[r2SCAN] Sc4P3Se (space group Cmmm): G = 70.8 GPa, E = 172 GPa, lateral contraction ratio ν = 0.21, density ρ = 3.82 g/cm3, bulk modulus = 100 GPa, universal anisotropic index = 0.30
[r2SCAN] Si1 Sn2 Ti6 (space group P-62m, no. 189): G = 62.9 GPa, E = 161 GPa, lateral contraction ratio ν = 0.28, density ρ = 5.70 g/cm3, bulk modulus = 120 GPa, universal anisotropic index = 0.39
[r2SCAN] Co1 Hf2 Rh1 (space group P4/mmm, no. 123): G = 63.9 GPa, E = 171 GPa, lateral contraction ratio ν = 0.33, density ρ = 13 g/cm3, bulk modulus = 171 GPa, universal anisotropic index = 0.33
[r2SCAN+U] O6 Sc1 Ti2 V1 (space group P1, no. 1): G = 80.9 GPa, E = 213 GPa, lateral contraction ratio ν = 0.32, density ρ = 4.39 g/cm3, bulk modulus = 190 GPa, universal anisotropic index = 0.11
[r2SCAN] O7 Re1 Y3 (space group C222₁, no. 20): G = 80.5 GPa, E = 206 GPa, lateral contraction ratio ν = 0.28, density ρ = 6.48 g/cm3, bulk modulus = 148 GPa, universal anisotropic index = 0.24
[r2SCAN] Ca4 Cu3 Zn1 (space group Pmm2, no. 25): G = 16.9 GPa, E = 44.1 GPa, lateral contraction ratio ν = 0.31, density ρ = 3.56 g/cm3, bulk modulus = 37.6 GPa, universal anisotropic index = 1.0
[r2SCAN] Ni3 Pd3 Pt1 (space group R-3, no. 148): G = 64.9 GPa, E = 175 GPa, lateral contraction ratio ν = 0.35, density ρ = 12.3 g/cm3, bulk modulus = 192 GPa, universal anisotropic index = 0.66
[r2SCAN] C2 Pt1 Rb2 (space group P-3m1, no. 164): G = 17.6 GPa, E = 46.2 GPa, lateral contraction ratio ν = 0.31, density ρ = 4.93 g/cm3, bulk modulus = 28.1 GPa, universal anisotropic index = 16
[r2SCAN] ZrAgGaAl (space group Pmmm): G = 60.7 GPa, E = 155 GPa, lateral contraction ratio ν = 0.27, density ρ = 7.00 g/cm3, bulk modulus = 113 GPa, universal anisotropic index = 0.27
[r2SCAN] Cu1 O8 Tc2 Tl1 (space group C2/m, no. 12): G = 13.0 GPa, E = 32.7 GPa, lateral contraction ratio ν = 0.26, density ρ = 5.02 g/cm3, bulk modulus = 18.4 GPa, universal anisotropic index = 1.4
[r2SCAN+U] Ba3Mn2Ge4O14 (space group C2): G = 25.9 GPa, E = 71.2 GPa, lateral contraction ratio ν = 0.37, density ρ = 5.16 g/cm3, bulk modulus = 92.6 GPa, universal anisotropic index = 9.2
[r2SCAN] CaAgIn6 (space group Cmmm): G = 6.7 GPa, E = 19.1 GPa, lateral contraction ratio ν = 0.43, density ρ = 6.89 g/cm3, bulk modulus = 43.3 GPa, universal anisotropic index = 12
[r2SCAN] CaPd6Al4 (space group P-6m2): G = 53.7 GPa, E = 142 GPa, lateral contraction ratio ν = 0.32, density ρ = 7.34 g/cm3, bulk modulus = 134 GPa, universal anisotropic index = 0.24
[r2SCAN] CaNiPtSi2 (space group I-4m2): G = 51.4 GPa, E = 135 GPa, lateral contraction ratio ν = 0.32, density ρ = 7.14 g/cm3, bulk modulus = 122 GPa, universal anisotropic index = 1.1
[r2SCAN] Be13 Dy1 (space group Fm-3c, no. 226): G = 133 GPa, E = 287 GPa, lateral contraction ratio ν = 0.08, density ρ = 3.52 g/cm3, bulk modulus = 115 GPa, universal anisotropic index = 0.03; vs measured: density 3.459 g/cm³ (X-ray density)
[r2SCAN] Ag1 Cu3 Sc2 (space group P4mm, no. 99): G = 43.7 GPa, E = 115 GPa, lateral contraction ratio ν = 0.32, density ρ = 6.81 g/cm3, bulk modulus = 108 GPa, universal anisotropic index = 1.4
[r2SCAN] Ag1 In4 Y5 (space group P4/mmm, no. 123): G = 28.6 GPa, E = 74.6 GPa, lateral contraction ratio ν = 0.30, density ρ = 6.47 g/cm3, bulk modulus = 63.0 GPa, universal anisotropic index = 2.1
[r2SCAN+U] ZrV3O9 (space group Cc): G = 24.1 GPa, E = 58.8 GPa, lateral contraction ratio ν = 0.22, density ρ = 2.92 g/cm3, bulk modulus = 33.7 GPa, universal anisotropic index = 0.77
[r2SCAN+rVV10] Bi2 Ir1 (space group P2₁/c, no. 14): G = 58.2 GPa, E = 148 GPa, lateral contraction ratio ν = 0.27, density ρ = 13.7 g/cm3, bulk modulus = 106 GPa, universal anisotropic index = 0.66
[r2SCAN] Al3 Mg3 Pt1 Sn2 (space group P-62m, no. 189): G = 36.4 GPa, E = 93.4 GPa, lateral contraction ratio ν = 0.28, density ρ = 5.43 g/cm3, bulk modulus = 72.1 GPa, universal anisotropic index = 0.04
[r2SCAN] Mg2 N4 Sc1 Ta1 (space group P2/m, no. 10): G = 150 GPa, E = 360 GPa, lateral contraction ratio ν = 0.20, density ρ = 6.43 g/cm3, bulk modulus = 201 GPa, universal anisotropic index = 0.48
[r2SCAN] Ca2 Ir2 Sn3 (space group C2/m, no. 12): G = 43.8 GPa, E = 113 GPa, lateral contraction ratio ν = 0.29, density ρ = 8.69 g/cm3, bulk modulus = 85.5 GPa, universal anisotropic index = 0.66
[r2SCAN] Ir1 Li1 Sn4 (space group I4/mcm, no. 140): G = 56.5 GPa, E = 137 GPa, lateral contraction ratio ν = 0.21, density ρ = 8.96 g/cm3, bulk modulus = 80.0 GPa, universal anisotropic index = 0.19
[r2SCAN+rVV10] C₇H₉AgF₄O₄S₂ (space group P-1, no. 2): G = 5.9 GPa, E = 15.9 GPa, lateral contraction ratio ν = 0.35, density ρ = 2.35 g/cm3, bulk modulus = 16.8 GPa, universal anisotropic index = 2.8